BaMg2 in P63/mmc, (10-10) surface, 17.0 Å film; DFT-LDA; work function: 1.3 eV
Ag₄Cu₃ in C2/m, (001) slab, 7.5 Å thick film; DFT (PBEsol); work function: 4.2 eV
Pd₇CuAs₂ in I4/mmm, (100) slab, 7.9 Å thick film; HSEsol; work function: 4.7 eV
In₃Se in R3̄m, (101̄0) slab, 4.5 Å thick film; r2SCAN meta-GGA (remark: doubtful); work function: 4.2 eV
ScHf₃Pt₂ in Pmc2₁, (010) slab, 8.1 Å thick film; DFT (PBEsol); work function: 3.7 eV
Mg2ZnSi, (010) film, about 8 Å thick (on the ordered crystal's own axes), with Ca for the outermost Mg; BEEF-vdW; work function: 3.4 eV
NdRhSi3 in I4mm, (100) surface, 4.2 Å film; PBEsol+SOC; work function: 4.3 eV
ScPd2In2 in P-3m1, (0001) surface, 5.5 Å film; HSE06 hybrid DFT; work function: 4.2 eV
Nb₂CN in P3m1, (112̄0) slab, 7.7 Å thick film; HISS; work function: 3.6 eV
Zr2TiCu, (110) film, about 11 Å thick; r2SCAN-L; work function: 3.8 eV
MnFeAl₂, film with its surfaces parallel to the (110) planes, approximately 8 Å thick, with Cr on the outermost Fe sites; DFT (PBEsol); work function: 4.6 eV
NaCl-type scandium monoarsenide, (001) slab, 16.2 Å thick film; HSE06 hybrid DFT; work function: 4.4 eV
Ag2Zn3Ga2 in C2/m, (001) surface, 6.5 Å film; GAM; work function: 4.4 eV
Sc₂ZrN₃ in Immm, (001) slab, 19.1 Å thick film; HSE12s; work function: 2.1 eV
BaLaAu4 in P6/mmm, (11-20) surface, 9.5 Å film; HSE06 hybrid DFT; work function: 3.3 eV
La₂AgIn₃ in P3m1, (112̄0) slab, 7.3 Å thick film; DFT (PBEsol); work function: 3.7 eV
MgCu₃Zn₂, film with its surfaces parallel to the (101̄0) planes, approximately 11 Å thick, with Ni on the outermost Cu sites; r2SCAN meta-GGA; work function: 4.3 eV
LaMnTiGe2 in I-4m2, (100) surface, 4.1 Å film; r2SCAN meta-GGA (remark: doubtful); work function: 3.5 eV
V4W3Cr in P4/mmm, (110) surface, 6.4 Å film; HSE06 hybrid DFT; work function: 5.0 eV
TaO in Pm-3m, (110) surface, 12.8 Å film; AM05; work function: 2.9 eV
ordered Mg₀.₆Zn₀.₄ in Immm, (100) slab, 6.6 Å thick film; MS0; work function: 3.9 eV
VPt₄ in I4/m, (110) slab, 4.3 Å thick film; AM05; work function: 5.2 eV
Pd₈Si₂P in C2/m, (110) slab, 7.7 Å thick film; HSE06 hybrid DFT; work function: 4.5 eV
Zr2AgAl2 in P4/mbm, (100) surface, 6.6 Å film; vdW-DF3-opt2; work function: 4.0 eV
Zr₃Ir₂RhAl₃ in P6̄2m, (101̄0) slab, 18.3 Å thick film; r2SCAN+SOC; work function: 4.0 eV
CoAgCu4 in P4mm, (110) surface, 3.7 Å film; WC; work function: 4.5 eV
Ta4PtNi in P4/mcc, (101) surface, 3.9 Å film; DFT (PBEsol); work function: 4.5 eV
Co₆GaAl₅ in Cmmm, (010) slab, 18.0 Å thick film; r2SCAN meta-GGA; work function: 4.9 eV
ordered MoSi₀.₅Ge₁.₅ in Cm, (010) slab, 9.8 Å thick film; vdW-DF3-opt1; work function: 4.8 eV
SrLaSi₃ in Cmcm, (001) slab, 14.1 Å thick film; HSE06 hybrid DFT; work function: 3.0 eV
ScFeSi in I4/mmm, (100) slab, 7.7 Å thick film; DFT (PBEsol); work function: 4.3 eV
BaIr₂Sn₂, film with its surfaces parallel to the (010) planes, roughly 12 angstroms thick, using the ordered phase's crystallographic axes; HSE06 hybrid DFT; work function: 3.8 eV